Simulation summary

| Formula | Case | Method | Remark | Step in electrostatic potential with 10×10¹³ free holes per cm² [mV] | Step in electrostatic potential with 3×10¹³ free holes per cm² [mV] | Step in electrostatic potential with 1×10¹³ free holes per cm² [mV] | Electrostatic potential difference across the undoped stack [mV] | Potential step ΔV at 1×10¹³ cm⁻² electron doping [mV] | Potential step ΔV at 3×10¹³ cm⁻² electron doping [mV] |
|---|---|---|---|---|---|---|---|---|---|
| CuInP2S6-type monolayer of CuInP2S6 in its polar form | the polar form is taken with its dipole pointing up, doped by two symmetric gates, carriers at 300 K, atoms held fixed, steps are vacuum above minus below, each extrapolated to the plane midway between the outermost atoms | DFT (PBEsol) | not checked against measurements | 466.7 | 451.1 | 433.4 | 416.0 | 407.7 | 391.4 |